Simulation summary

We ran r2SCAN meta-GGA on a Si dangling bond (backed by three N) with added S near the interface of SiO2 on Si3N4 (6.8 Å into the amorphous Si3N4 from interface 1) (remark: one site in one model; a metastable level in HSE06; a lower structure may be missing; the passivant also bonds to other atoms; the same calculation in HSE06 missed its lab check) and found that its transition level above valence band of amorphous Si3N4 (-2/-3) is 2.03 eV.